Computed values

## SiH₃OCH₃ adsorbate on the Si termination of HfSi(210) (axis convention b < c < a)
rev-vdW-DF2 results
remark: this method missed its lab check
adsorbate binding energy (negative = attractive): -1.67 eV
reaction energy of formation from gaseous CH₄, H₂O, SiH₄ and H₂: -1.19 eV

## indium phosphide (InP) in F4̄3m, no. 216, Si substituting for P at the In core of a 30° Shockley partial, Burgers vector 1/6⟨112⟩, line along ⟨110⟩, glide plane (111), core structure: glide set, with its core atoms paired along the line, one defect per 16.7 Å of line
HSE06 on r2SCAN geometries results
remark: the same calculation in r2SCAN missed its lab check in Si; includes the potential of a charged line, which depends on the cell
binding energy to the dislocation (positive = attractive) at a Fermi level 0.83 eV above the VBM: 0.66 eV
binding energy to the dislocation (positive = attractive) at a Fermi level 1.33 eV above the VBM: 0.15 eV